Calculated properties

Crystal & Symmetry & Case & Functional & Remark & Result \\
\hline
monoclinic ZrO2 & P21/c & La on Zr's site next to Ti on Zr's site, charge -2, spin 1/2, about C1 symmetry, nucleus: Zr with 7 O at 2.05 to 2.32 Å, 3.55 Å from the atom with the most spin & HSE06 & hardly checked against measurements for such a metal; the isotropic part lacks core polarization & ⁹¹Zr dipolar hyperfine term T (A∥ = a_iso + 2T) -0.34 MHz \\
wurtzite AlN & P63mc & Mg-Sc pair (Mg_Al–Sc_Al), charge 0, spin 1/2, about Cs symmetry, nucleus: Al with 4 N at 1.89 to 1.90 Å, 2.86 Å from the atom with the most spin & HSE06 & - & aluminum-27 nuclear quadrupole coupling eQV_zz/h 1.51 MHz; electric field gradient asymmetry parameter 0.29; spin density integrated over the atom's Voronoi cell -0.004 electrons; s-orbital spin population in the atom's PAW sphere 0.001 electrons; p-orbital spin population in the atom's PAW sphere -0.002 electrons; d-orbital spin population in the atom's PAW sphere -0.001 electrons \\
ordered Hf0.5Zr0.5O2 & Pc & N-Si pair (N_O–Si_Hf), polar orthorhombic phase, Hf and Zr in alternate (001) planes, charge +3, on the O site with 2 Hf at 2.04 to 2.13 Å and 1 Zr at 2.17 Å, atom: N with 2 O at 1.46 to 1.47 Å and 1 Si at 1.81 Å, part of the defect & PBEsol ΔSCF on r²SCAN geometries & such values missed their lab check & N 1s BE shift referenced to the nitrogen-on-oxygen defect with charge -1 5.95 eV \\
amorphous In-Ga-Zn oxide (In:Ga:Zn = 1:2:1) & - & O atom (neighbours Ga at 1.86 Å (which has 4 O), Ga at 1.86 Å (5 O), In at 2.25 Å (6 O)), defect-free, quenched sample 7, 1 eV broadening, energy scale calibrated to ZnO's measured peak & r²SCAN with half a core hole & such values missed their lab check; a learned potential made the glass & O K-edge absorption onset at a cross section of 0.25 Mb 532.29 eV; O K-edge XAS intensity-weighted average energy (IWAE, 528–548 eV) 539.07 eV; location of the 1st of 3 maxima in the O K-edge absorption cross-section 534.4 eV; position of the 2nd of 3 oxygen K-edge absorption peaks 538.5 eV; energy position of peak 3 of 3 in the O K-edge absorption spectrum 547.3 eV \\
wurtzite ZnO & - & N-Na pair (N_O–Na_Zn), charge -1, C3v symmetry & RPBE at r²SCAN's lattice & - & average distance between the defect N atom and 3 neighboring Zn atoms 1.911 Å \\
amorphous In-Zn-O with In:Zn = 1:3 & - & In atom (bonded to 5 O; 3.70 Å from the defect) at an O vacancy with one H 3.5 Å away (charge -1; as H on metal; the missing O was bonded to 1 In and 3 Zn; the metals nearest to the vacant site are Zn at 1.5 Å, Zn at 2.0 Å, Zn at 2.1 Å, In at 2.1 Å and In at 3.5 Å) & LAK on r²SCAN geometries & such values missed their lab check, which had only other elements; a learned potential made the glass; it may ionize in a larger cell; metals trap two of the electrons, and in HSE06 such forms are almost never as stable as charge +1 & quadrupole coupling constant C_Q of ¹¹⁵In -161 MHz \\
(0001) surface of β-Si3N4 bearing 6.0 NH2 and 6.0 NH per square nanometer & - & band of the rock of NH2 bonded to Si (the 2nd highest in wavenumber of 3 such; one mode per cell) at the reacting site before the step N-H* + N-Hf(NH2)3* → (N)2Hf(NH2)2* + NH3 (earlier: HfCl4 binds at N-H and loses Cl as HCl, then NH3 replaces the grafted group's Cl with NH2, releasing HCl (three times)), 1.5 nm² cell & rev-vdW-DF2 & not checked against measurements & surface-normal component of the infrared intensity per cell 2.1 km/mol \\
hydroxylated α-Al2O3(0001), with 15.3 bridging OH per nm² & - & band of the bend of OH bonded to two Al (the 2nd highest in wavenumber of 3 such; 3 modes per cell) at the reacting site after the step Ru(chd)(CO)3 → Ru(chd)(CO)2* + CO (chd = 1,3-cyclohexadiene), 1.4 nm² cell & r²SCAN+rVV10 & not checked against measurements; the product may have lower forms; less sure, as it couples to atoms that were held & surface-normal component of the infrared intensity per cell 42 km/mol \\
interstitial O near the interface of SiO2 on Si0.75Ge0.25(001) strained to Si & - & 1.9 Å into the amorphous SiO2 from interface 1, bonded to 1 Ge + 2 Si at charge +1, bonded to 2 Si at charge -2 & HSE06 & one site in one model; one charge is only metastable; its depth differs with its charge; this method missed its lab check; includes rebonding & position of the vertical +1 → 0 level above the top of the valence band of Si0.75Ge0.25 0.13 eV; Franck-Condon relaxation energy in charge state 0 after the vertical transition from +1 1.70 eV; mass-weighted atomic displacement on charge capture or emission, ΔQ (+1/0) 14.0 amu^½ Å \\
amorphous In-Ga oxide (In:Ga = 1:5) & - & Ga atom (bonded to 4 O at 1.83 to 1.86 Å), defect-free, quenched sample 4 & HSE06 on r²SCAN geometries & such values missed their lab check; a learned potential made the glass; the sign means little, as η is near 1 & quadrupole interaction constant C_Q of the ⁷¹Ga nucleus 15.1 MHz \\
diamond cubic Si & Fd-3m & complex formed by substitutional Au and the vanadium interstitial, in its lowest form at each charge & r²SCAN & - & V_rel (q = -1, E_F = VBM) 8.0 Å3; ΔV_rel (q = -1, E_F = E_C) 10.9 Å3; strain derivative of the defect formation energy, dE_f/dε, for biaxial tension in the (001) plane, q = -1, E_F at the VBM -62 meV/%; strain sensitivity of the defect formation energy under [110] uniaxial tensile stress, signed minimum over orientations (q = -1, Fermi level at VBM) -55 meV/%; maximum strain derivative of the defect formation energy over orientations, uniaxial tension along [110], charge state -1, Fermi level at the VBM -2 meV/% \\
clean RuAl(110) & - & ordered monolayer of the alkyne C12H5F17 (R-C≡CH → RCC* + ½ H2, R = 1H,1H,2H,2H-perfluorodecyl), 3.19 molecules per nm², 2 per cell & r²SCAN+rVV10 on rev-vdW-DF2 geometries & this kind of calculation missed its lab check; r2SCAN+rVV10's magnetism here may be an artefact; such changes were mostly too negative & overlayer-induced change in work function ΔW 0.96 eV \\